Calculated properties

DFT-PBEsol predicts that YGaSc3N5 in Cm has an energy relative to the composition-weighted average of Y$_2$Sc$_3$N$_5$ and Ga$_2$Sc$_3$N$_5$ in their C2/m forms of 31.40 meV/atom.
DFT-PBEsol gives Sc$_6$GaY$_3$N$_{10}$ in Pm an energy relative to the composition-weighted average of Y$_2$Sc$_3$N$_5$ and Ga$_2$Sc$_3$N$_5$ in their C2/m forms of 22.54 meV/atom.